Computed values

r2SCAN-D4//ωB97X-D3(BJ) gives dissociative electron ionisation of an isolated WF4Cl molecule giving neutral WF4, Cl⁺ and 2 outgoing electrons (remark: not checked against measurements) a thermodynamic threshold energy at 0 K of 16.52 eV.
DFT-HSE06 gives a vacant O site with 2 N occupying 2 adjacent O sites, near the amorphous HfO2/amorphous InGa3Zn2O8 interface (at a depth of 0.7 Å in amorphous InGa3Zn2O8 from interface 1) (remark: one site in one model; the defect moves or rebonds away from this site; includes a wider rearrangement of the stack; this method missed its lab check) a (+4/+3) charge transition level above the VBM of amorphous InGa3Zn2O8 of 1.80 eV.
rev-vdW-DF2//r2SCAN+rVV10 predicts that the reaction [C4H7O2]* + HfCl4 → Cl* + [C4H7O2]HfCl3* at a full inhibitor layer of butanoic acid (bound by nPrCOOH → C4H7O2* + ½ H2; 6.3 per nm²), less one molecule per cell, on clean ruthenium (0001) surface (1.57 nm² supercell) (remark: not checked against measurements) has a ΔE_rxn (separated reactants → adsorbed products) of 0.43 eV.
transition-state theory on optB88-vdW//r2SCAN+rVV10 gives the reaction Ru(CO)3(dmbd·H)* + H2 → RuH(CO)3* + dmbd·H2 on methylated amorphous SiO2 (a model of SiOCH), with 2.8 Si-CH3 and 1.4 OH per nm², carrying the product of O-H* + Ru(dmbd)(CO)3 → O-Ru(CO)3(dmbd·H)* (1.45 nm² cell, gas at 10 Pa) (remark: not checked against measurements; a higher saddle may lie on the way; one patch of a glass that a learned potential made; the slab may have a lower form) a log10 of the net rate per site in s⁻¹ at 150 °C, ignoring competing reactions of -8.3, a log10 of the net rate per site in s⁻¹ at 250 °C, ignoring competing reactions of -6.0, a log10 of the net rate per site in s⁻¹ at 350 °C, ignoring competing reactions of -4.4 and a log10 of the net rate per site in s⁻¹ at 450 °C, ignoring competing reactions of -3.3.
LAK on r2SCAN geometries predicts that an O atom (bonded to 1 Ga and 3 Zn at 1.85 to 2.07 Å) in a-GaZnO (Ga:Zn = 1:5) (defect-free, melt-quenched sample 2) (remark: such values missed their lab check; a learned potential made the glass) has a ¹⁷O quadrupole coupling constant (C_Q) of -3.21 MHz.
r2SCAN on r2SCAN+rVV10 geometries gives a Hf atom (in Cl3Hf; bonded to 3 Cl, and to 3 N of the surface) of the adsorbed product of the step N-H* + HfCl4 → N-HfCl3* + HCl on amorphous Si3N4 with areal densities of 4.3 × 10¹⁴ NH2/cm² and 4.3 × 10¹⁴ NH/cm² (adsorbate coverage of 0.86 per nm²) (remark: one small patch, and a learned potential made the glass; the surface is metastable, as it has a lower form; the product may have lower forms; less sure, as electrons probably drifted into a level that the hole pulls down) a QTAIM charge of Hf in the presence of the core hole, including the hole's charge of 2.40 e and an adsorbate Bader electron gain in the core-hole state (overstates charge transfer) of 0.47.
HSE06 on r2SCAN geometries predicts that an H atom (neighbours In at 1.85 Å (which has 5 O), In at 1.91 Å (5 O); nearest O at 2.56 and 2.64 Å) at interstitial H (charge -1; as H on metal; nearest metals In at 1.8 Å, In at 1.9 Å, Zn at 3.1 Å, In at 3.3 Å and Ga at 3.3 Å) in amorphous In-Ga-Zn oxide (In:Ga:Zn = 4:1:1) (remark: such values missed their lab check, which had only other elements; a learned potential made the glass; usually not the lowest form at this charge) has a ²H quadrupole coupling constant C_Q of 0.076 MHz and an asymmetry parameter η of the electric field gradient tensor of 0.05.
RPBE//r2SCAN+rVV10 predicts that the etch step (*Si)2SnCl2 → the surface without it + SnCl2(g) (SnCl2 leaving; once the site has reacted with 1 Cl2; Sn in place of the reacting Si atom) on Si(100)-(2×1), with one Cl on each dimer atom (1.18 nm² cell) (remark: r2SCAN+rVV10 missed its lab check on desorption; includes the strain of a crowded layer) has a ΔE for the reaction giving separated products of -1.07 eV.
r2SCAN+rVV10 gives a free-standing (100) film of 6 cation layers cut from antipolar orthorhombic (Pbca) ZrO2 (indexed on a 10.1 × 5.3 × 5.1 Å cell, with 2 × (O replaced by NH) on each face per 27 Å² cell) (remark: not checked against measurements) a ⟨d_M–NH2⟩ for surface μ_2-NH2 of 2.29 Å, a mean QTAIM charge of surface NH2 with 2 nearest-neighbour cations of -0.62 e, a mean bond distance from surface O to its 2 nearest-neighbor cations of 2.01 Å, a mean QTAIM charge of surface O with 2 nearest-neighbour cations of -1.28 e, a mean bond distance from surface O to its 4 nearest-neighbor cations of 2.22 Å and a mean QTAIM charge of surface O with 4 nearest-neighbour cations of -1.38 e.
ωB97M-V without VV10//ωB97X-D3(BJ) gives gaseous GaH2(AsH3) (name: (arsine)dihydridogallium) (remark: not checked against measurements) a static isotropic electronic polarizability α_iso of 12.1 Å³.
HSE06 (partly with r2SCAN force constants) + T-matrix and Boltzmann transport gives a P substitutional on Mg in rock-salt magnesium monoxide (net charge +3 per defect, number density 1 x 10^20/cm^3, scattering by free charge carriers excluded) (remark: the same calculation in r2SCAN missed its lab check on dopants that give free carriers) an average phonon-defect scattering rate at 2 THz due to the mass difference only of 0.0072 ns⁻¹, an average phonon-defect scattering rate at 3 THz due to the mass difference only of 0.041 ns⁻¹, an average phonon-defect scattering rate at 4 THz due to the mass difference only of 0.16 ns⁻¹, an average phonon-defect scattering rate at 6 THz due to the mass difference only of 1.5 ns⁻¹, an average phonon-defect scattering rate at 8 THz due to the mass difference only of 15 ns⁻¹ and an average phonon-defect scattering rate at 12 THz due to the mass difference only of 5.0 ns⁻¹.
ωB97M-V//r2SCAN+rVV10 predicts that the reaction Zr(NMe2)* + 3 F* → ZrF3(NMe2)(g) at the added Zr atom (originally bonded to 6 F) on β-ZrF4(100) with one additional formula unit of ZrF4 (1.54 nm² surface cell) (remark: not checked against measurements) has a desorption energy (E_des) of the etch product of 2.41 eV.